| Crystal | Space group | System | Method | Remark | Formation energy [eV/atom] | lab value |
|---|---|---|---|---|---|---|
| InGa4ScN6 | Cm | - | revPBE | doubtful: it includes the strain energy of another functional's geometry | -0.52 | - |
| CsCl-type HgMn | Pm3̄m, No. 221 | - | PET-OMat-S (machine-learned potential) | - | 0.31 | formation enthalpy = -1 kcal/mol |
| GaSe | - | free-standing 2D crystal | PBE | - | -0.60 | - |
| ordered Hf₀.₅Zr₀.₅C | R3̄m, No. 166 | - | PBE | - | -0.97 | - |